Crystal & Space group & System & Functional & Remark & net spin moment [μB per atom] \\
\hline
OsO2Cl2 & I4/mmm & sheet, 1 layer & rVV10 & doubtful & 0.08 \\
(001) Ti6MoCo5 surface & Immm & t_film = 18.8 Å & PBEsol & - & 0.04 \\
ZrCrGe & P-62m & (10-10) surface, 5.8 Å film & r2SCAN & - & 0.89 \\
Ba2UMnS4O2 & I4/mmm & - & SOGGA & - & 0.50 \\
Ba2CrO3F & P4/nmm & - & HISS & - & 0.43 \\
Co4PdAl5 & P4/mmm & (101) surface, 5.5 Å film & HSE06 & - & 0.48 \\
(110) CrPd3Au surface & C2/c & t_film = 8.6 Å & HSE06 & not the ground state & 0.81 \\
(10-10) NbMoCo4 surface & P-3m1 & t_film = 12.1 Å & PBEsol & doubtful & 0.21 \\
Co5Ni4CuAg2 & Cm & - & BEEF-vdW & - & 0.87 \\
NpSb & Fm-3m & - & HSE06 & - & 1.94 \\
(110) Heusler PrAu2In surface & - & t_film = 5.0 Å & r2SCAN & - & 0.65 \\
Sc6CoNiIn4 & I4/mmm & - & PBEsol & - & 0.05 \\
(110) FeCoPt surface & I4mm & t_film = 3.8 Å & PBEsol & - & 1.80 \\
(10-10) Mn2Ge surface & P-62m & t_film = 11.1 Å & r2SCAN & - & 2.29 \\
W2Mo2Co & Cm & - & HISS & - & 0.47 \\
MnPdNi & P-6m2 & - & PBEsol & - & 1.48 \\
(010) Co3Si surface & Cmcm & t_film = 11.0 Å & r2SCAN & - & 0.95 \\
Co8Pt & I4/mmm & - & HSE06 & - & 1.75 \\
Mg2MnCl6 & C2/m & - & rVV10 & - & 0.56 \\
SrCuMnTe3 & P21/m & (001) surface, 9.0 Å film & optPBE-vdW & - & 0.69 \\
(110) WMnFeAl surface & F-43m & t_film = 6.2 Å & SOGGA & - & 0.45 \\
La2Ni3MnSi4 & P-4m2 & - & LDA & - & 0.22 \\
WFePt2 & I4/mmm & - & LDA & - & 0.47 \\
MnCr2B4 & Immm & - & PBEsol & - & 0.17 \\
FeCo5Zn2 & I4/mmm & (100) surface, 7.9 Å film & PBEsol & - & 1.24 \\
(0001) MgCoO3 surface & R-3 & t_film = 18.0 Å & r2SCAN & - & 0.20 \\
Zr6FeCo5 & Cmmm & - & PBEsol & - & 0.33 \\
La4Ce2CoSn2 & Amm2 & - & mBEEF & - & 0.51 \\
Fe9Al2Ga & P-3m1 & - & PBEsol & - & 1.70 \\
MnCo5 & P4/mmm & - & PBEsol & doubtful & 0.92 \\
ScFe4Si2 & P42/mnm & - & r2SCAN & - & 0.97 \\
FeCo6Ga3 & P21/m & (010) surface, 8.0 Å film & r2SCAN & - & 1.19 \\